DFT results

1. amorphous In-Zn-O with In:Zn = 1:2, In atom (bonded to 7 O at 2.16 to 2.49 Å), undefected host, quenched structure no. 3: LAK on r2SCAN geometries (remark: such values missed their lab check, which had only other elements; a learned potential made the glass) quadrupole coupling constant C_Q of ¹¹⁵In 116 MHz